Bi3 In5 (Cmmm, orthorhombic) | r2SCAN+rVV10 | ε″ (interband, 0.5 eV): 197 | ε″ (interband, 0.75 eV): 112 | ε″ (interband, 1 eV): 74 | ε″ (interband, 1.25 eV): 53 | ε″ (interband, 1.5 eV): 36 | ε″ (interband, 2 eV): 23
YNi4ZnAl2 (R-3m) | r²SCAN | ε″ (interband, 3 eV): 7.2 | ε″ (interband, 5 eV): 6.2
Ag1 Cu4 Tm1 (F-43m, cubic) | r²SCAN | ε″ (interband, 0.5 eV): 152 | ε″ (interband, 0.75 eV): 54 | ε″ (interband, 1 eV): 20 | ε″ (interband, 1.25 eV): 11 | ε″ (interband, 1.5 eV): 11 | ε″ (interband, 2 eV): 22
YPt4Ga (Cmcm) | r²SCAN | ε″ (interband, 3 eV): 15 | ε″ (interband, 5 eV): 6.7